Formula; Symmetry; Method; c44 [GPa]; Poisson's ratio (Voigt–Reuss–Hill average); Longitudinal sound velocity v_l (polycrystalline) [km/s]; Transverse elastic wave velocity in the polycrystal [km/s]; Elastic Debye temperature θ_D [K]
ScMoC2; P6_3/mmc, hexagonal; PET-MAD-S 1.6 (machine-learned potential); 162.6; 0.251; 8.443; 4.871; 722.5